Q: What does r2SCAN give for Mg₂ZnN₂ (magnesium zinc nitride) (P4̄m2, #115)?
A: The average volume per atom is 12.6 A^3/atom.